DFT results

Crystal  Symmetry  System  Functional  Defect formation energy [eV]
KAuI3  P2_1/c  neutral I-site vacancy (VI), μ_I at the I-rich limit  r2SCAN+rVV10  0.96
CuAl3As2Se2  P-4m2  neutral Se-site vacancy (VSe), μ_Se at the Se-rich limit  r²SCAN  3.49
AgCd2GaSe4  I-42m  neutral Se-site vacancy (VSe), μ_Se at the Se-rich limit  r2SCAN+rVV10  2.67
VMnFe4Si2  R-3m  neutral Fe vacancy, Fe-rich  r²SCAN  0.42
Au2O3  Fdd2  neutral O-site vacancy (VO), μ_O at the O-rich limit  r²SCAN  0.91
MnVO4  C2/c  neutral Mn vacancy, Mn-rich  r2SCAN+U  6.90
AgTa3O8  Ibam  neutral O-site vacancy (VO), μ_O at the O-rich limit  r²SCAN  4.61
ZnAlAsSe  R3m  neutral Se vacancy, Se-rich  r2SCAN+rVV10  4.11
KGaTe2  I4/mcm  neutral Ga-site vacancy (VGa), μ_Ga at the Ga-rich limit  r2SCAN+rVV10  3.01
Mg4Ag2Ga5  P2/m  neutral Ga-site vacancy (VGa), μ_Ga at the Ga-rich limit  r²SCAN  0.42
Zr2SiN  P63/mmc  neutral N vacancy, N-rich  r²SCAN  3.97
Cd4TeSe3  I-42m  neutral Cd vacancy, Cd-rich  r2SCAN+rVV10  3.29
La2GaN3  C2/c  neutral N-site vacancy (VN), μ_N at the N-rich limit  r²SCAN  2.37
ZnIn2SnO6  R3  neutral O vacancy, O-rich  r²SCAN  3.99
NaBiO2  C2/c  neutral O-site vacancy (VO), μ_O at the O-rich limit  r²SCAN  3.45
LaAgBi2  P4/nmm  neutral Bi-site vacancy (VBi), μ_Bi at the Bi-rich limit  r2SCAN+rVV10  1.15
K4ZnAs2  R-3m  neutral Zn vacancy, Zn-rich  r²SCAN  1.87
Ba4In2Te2Se5  P4/mbm  neutral Se vacancy, Se-rich  r²SCAN  2.40
V2SiC  P6_3/mmc  neutral Si-site vacancy (v_{Si}), μ_Si at the Si-rich limit  r²SCAN  1.23
Cu2InBS4  I-4  neutral S-site vacancy (VS), μ_S at the S-rich limit  r2SCANh  2.40
Mn6AlSi  C2/m  neutral Mn-site vacancy (VMn), μ_Mn at the Mn-rich limit  r²SCAN  1.48
HgIn2Se4  I-4  neutral Se vacancy, Se-rich  r2SCAN+rVV10  2.00
Ag2HgSnTeS3  Cm  neutral Ag-site vacancy (VAg), μ_Ag at the Ag-rich limit  r2SCAN+rVV10  0.46
Mg2MnWO6  R3  neutral O-site vacancy (VO), μ_O at the O-rich limit  r2SCAN+U  5.74
ordered Mg0.5Hg0.5S  P-4m2  neutral S-site vacancy (VS), μ_S at the S-rich limit  HSE06  2.42
Pb7Bi4Se13  C2/m  neutral Se-site vacancy (VSe), μ_Se at the Se-rich limit  r2SCAN+rVV10  2.06
ScMoO4  Pbcn  neutral Mo-site vacancy (VMo), μ_Mo at the Mo-rich limit  r²SCAN  3.72
angelellite (Fe4O3(AsO4)2)  P-1  neutral O-site vacancy (VO), μ_O at the O-rich limit  r2SCAN+U  2.42
LiMn2F7  C2/c  neutral Mn-site vacancy (VMn), μ_Mn at the Mn-rich limit  r2SCAN+U  8.23
Sr6CdZr(BO3)6  R-3  neutral O vacancy, O-rich  r²SCAN  5.77
MgTa2N4  Cmcm  neutral N-site vacancy (VN), μ_N at the N-rich limit  r²SCAN  1.67
SmPt3Cu2  P6/mmm  neutral Cu-site vacancy (VCu), μ_Cu at the Cu-rich limit  r²SCAN  0.78